Calculated properties

## UPtGa5 (P4/mmm)
WC results
density of states within about 0.2 eV of the Fermi level: 0.889 states/eV per atom
spin polarisation near the Fermi level: 56.45 %

## cubic LaFeO3
r2SCAN results
density of states within about 0.2 eV of the Fermi level: 0.300 states/eV per atom
spin polarisation near the Fermi level: -34.38 %
largest spin moment on one atom: 3.720 μB
measured: LaFeO3 (Pnma): ordered moment = 4.6 μB (for Fe)

## Y3Fe2B2N3 (I4/mmm), spins ferromagnetic
optB86b-vdW results
density of states within about 0.2 eV of the Fermi level: 0.263 states/eV per atom
spin polarisation near the Fermi level: -29.31 %
largest spin moment on one atom: 1.367 μB

## ReSeTe, freestanding sheet
rev-vdW-DF2 results
density of states within about 0.2 eV of the Fermi level: 0.704 states/eV per atom

## Hf2ZrSe4Te2 (Cm), at 4 GPa
r2SCAN+D3(BJ) results
density of states within about 0.2 eV of the Fermi level: 0.120 states/eV per atom

## Pt6GaSn (Fm-3m), at 6 GPa
PBEsol results
density of states within about 0.2 eV of the Fermi level: 0.476 states/eV per atom

## Co4PdPt3 (P-6m2)
PBEsol results
density of states within about 0.2 eV of the Fermi level: 1.007 states/eV per atom
spin polarisation near the Fermi level: -67.08 %
largest spin moment on one atom: 1.903 μB

## Ru4CuAl5 (P4/mmm), +1.5% uniaxial strain along [100]
PBEsol results
density of states within about 0.2 eV of the Fermi level: 0.612 states/eV per atom
energy relative to the unstrained cell: 1.648 meV/atom
uniaxial stress, positive in tension: 2.744 GPa

## Ta3B2 (P4/mbm), -4.5% biaxial strain in the (110) plane
PBEsol results
density of states within about 0.2 eV of the Fermi level: 0.275 states/eV per atom
energy relative to the unstrained cell: 97.09 meV/atom
mean in-plane stress, positive in tension: -29.71 GPa

## B2 CoGa, -0.75% biaxial strain in the (111) plane
r2SCAN+rVV10 results
density of states within about 0.2 eV of the Fermi level: 0.601 states/eV per atom
mean Fermi velocity: 2.689 10⁵ m/s
energy relative to the unstrained cell: 1.658 meV/atom
mean in-plane stress, positive in tension: -3.221 GPa

## MoNi7 (Fm-3m), -4.5% biaxial strain in the (001) plane
r2SCAN-L results
remark: doubtful: the average over energy may be far from the value at the Fermi level itself, and can even change the other way
density of states within about 0.2 eV of the Fermi level: 1.145 states/eV per atom

## CaLaNi2Si4 (Amm2)
PBEsol results
density of states within about 0.2 eV of the Fermi level: 0.418 states/eV per atom
shear modulus (Hill average): 63.94 GPa
Young's modulus (Hill average): 160.8 GPa
Poisson's ratio (Hill average): 0.257
longitudinal speed of sound in a polycrystal: 6.257 km/s
transverse speed of sound in a polycrystal: 3.578 km/s